Simulation summary

Q: What does LAK on r²SCAN geometries give for a Ga atom (bonded to 4 O; 3.54 Å from the defect) at an O vacancy (charge +2; the missing O was bonded to 2 In and 1 Ga; nearest metals Ga at 1.9 Å, In at 2.4 Å, In at 2.6 Å, Ga at 3.5 Å and Ga at 3.5 Å) in amorphous InGaZnO4 quenched at 270 K/ps (remark: such values missed their lab check; a learned potential made the glass)?
A: The ⁷¹Ga NMR quadrupolar coupling parameter C_Q is 12.5 MHz.

Task: estimate the HSE06 on r²SCAN geometries result for a Ga atom (bonded to 4 O; 3.26 Å from the defect) at interstitial H (charge +1; as a hydroxyl; nearest metals In at 2.5 Å, In at 2.7 Å, In at 2.7 Å, In at 2.9 Å and In at 3.2 Å) in a-In-Ga-O (cation ratio In:Ga = 3:1) (remark: such values missed their lab check; a learned potential made the glass).
Answer: ⁷¹Ga NMR quadrupolar coupling parameter C_Q 19.4 MHz

Task: estimate the LAK on r²SCAN geometries result for a Ga atom (bonded to 4 O; 3.51 Å from the defect) at an O vacancy holding one H (charge +1; as H on metal; the missing O was bonded to 2 Ga and 2 Zn; nearest metals Ga at 1.9 Å, Zn at 2.0 Å, Zn at 2.3 Å, Ga at 2.4 Å and Ga at 3.2 Å) in a-Ga-Zn-O (cation ratio Ga:Zn = 5:1) (remark: such values missed their lab check; a learned potential made the glass).
Answer: ⁷¹Ga NMR quadrupolar coupling parameter C_Q 15.1 MHz

Task: estimate the LAK on r²SCAN geometries result for a Ga atom (bonded to 4 O and 1 H; to 4 O without the defect; 1.87 Å from the defect) at an O vacancy holding two H (charge 0; as two H on metals; the missing O was bonded to 3 Ga; nearest metals Ga at 1.6 Å, Ga at 2.2 Å, Ga at 3.1 Å, Zn at 3.2 Å and Ga at 3.3 Å) in a-Ga-Zn-O (cation ratio Ga:Zn = 2:1) (remark: such values missed their lab check; a learned potential made the glass; the sign means little, as η is near 1).
Answer: ⁷¹Ga NMR quadrupolar coupling parameter C_Q -26.6 MHz